Calculated properties

Ca2ZnTe (calcium zinc telluride) (space group Fm-3m)
functional: r2SCAN+rVV10
maximum local magnetic moment: 0.08 Bohr magnetons
saturation magnetization: 0.04 T
magnitude of the spin polarisation P at the Fermi energy: 7 %

Hg2AgAsI2 (space group I-42d)
functional: r2SCAN+D4
volume: 33 A^3/atom